Relaxed structures from a DFT study of a neutral O atom on As's site in clean GaAs(110)

They can include metastable forms and reference structures, such as a clean host or a free molecule. Learned potentials proposed many of the starting structures, and made any amorphous part.

A slab (As53Ga54H12O, net moment 1 μB), relaxed in r2SCAN+rVV10 with the first 24 atoms held:
120
Lattice="11.9806 0 0 0 11.2954 0 0 0 30" pbc="T T F"
H 0 0.529 6.033
H 3.994 0.529 6.033
H 7.987 0.529 6.033
H 1.997 3.73 6
H 5.99 3.73 6
H 9.984 3.73 6
H 0 6.176 6.033
H 3.994 6.176 6.033
H 7.987 6.176 6.033
H 1.997 9.378 6
H 5.99 9.378 6
H 9.984 9.378 6
As 0 1.412 7.282
As 3.994 1.412 7.282
As 7.987 1.412 7.282
Ga 1.997 2.824 7.282
Ga 5.99 2.824 7.282
Ga 9.984 2.824 7.282
As 0 7.06 7.282
As 3.994 7.06 7.282
As 7.987 7.06 7.282
Ga 1.997 8.472 7.282
Ga 5.99 8.472 7.282
Ga 9.984 8.472 7.282
Ga 0 5.541 9.216
Ga 3.994 5.556 9.208
Ga 7.986 5.556 9.207
Ga 0 11.188 9.225
As 2 4.137 9.302
As 9.981 4.137 9.302
As 5.99 4.159 9.302
As 2.023 9.802 9.314
As 5.99 9.81 9.296
As 9.957 9.802 9.314
Ga 4.023 11.253 9.264
Ga 7.958 11.253 9.264
As 0 1.284 11.238
As 0 6.934 11.229
As 4.02 6.929 11.223
As 7.961 6.929 11.223
Ga 5.99 8.368 11.249
As 4.053 1.39 11.298
As 7.928 1.39 11.298
Ga 1.993 2.698 11.277
Ga 9.988 2.698 11.277
Ga 2.006 8.335 11.272
Ga 9.975 8.335 11.272
Ga 5.99 2.97 11.44
O 5.991 4.435 12.781
Ga 4.263 5.388 13.126
Ga 7.719 5.388 13.125
As 2.088 4.113 13.241
As 9.892 4.113 13.241
Ga 0 5.501 13.221
As 2.011 9.748 13.243
As 9.969 9.748 13.243
As 5.99 9.753 13.25
Ga 0 11.146 13.23
Ga 4.002 11.176 13.237
Ga 7.979 11.176 13.236
As 0 1.268 15.217
As 3.999 1.258 15.244
As 7.981 1.259 15.243
Ga 2.009 2.668 15.214
Ga 5.989 2.691 15.172
Ga 9.971 2.668 15.214
As 4.064 6.814 15.16
As 7.917 6.814 15.16
As 0 6.892 15.22
Ga 2.038 8.251 15.175
Ga 5.99 8.311 15.227
Ga 9.941 8.251 15.175
As 2 4.075 17.207
As 5.99 4.056 17.203
As 9.98 4.075 17.207
Ga 0 5.481 17.23
Ga 4.008 5.475 17.221
Ga 7.972 5.475 17.221
As 2.011 9.678 17.175
As 5.99 9.717 17.215
As 9.969 9.678 17.175
Ga 0 11.094 17.188
Ga 3.99 11.121 17.235
Ga 7.989 11.121 17.235
As 0 1.199 19.21
As 3.988 1.219 19.242
As 7.991 1.219 19.242
Ga 1.99 2.639 19.178
Ga 5.99 2.632 19.188
Ga 9.99 2.639 19.178
As 0 6.87 19.241
As 3.994 6.873 19.229
As 7.985 6.873 19.228
Ga 1.996 8.291 19.182
Ga 5.99 8.295 19.194
Ga 9.983 8.291 19.182
As 1.993 4.07 21.185
As 5.99 4.073 21.19
As 9.986 4.07 21.185
As 1.997 9.723 21.185
As 5.99 9.727 21.198
As 9.983 9.723 21.185
Ga -0.001 5.493 21.298
Ga 3.991 5.491 21.285
Ga 7.988 5.491 21.285
Ga -0.001 11.143 21.286
Ga 3.991 11.146 21.306
Ga 7.988 11.146 21.305
Ga 1.997 2.244 22.764
Ga 9.983 2.244 22.764
Ga 5.99 2.253 22.776
Ga 1.995 7.892 22.759
Ga 5.99 7.887 22.761
Ga 9.985 7.892 22.759
As 0 1.057 23.437
As -0.001 6.709 23.446
As 3.991 6.704 23.436
As 7.989 6.704 23.436
As 3.993 1.066 23.454
As 7.987 1.066 23.454
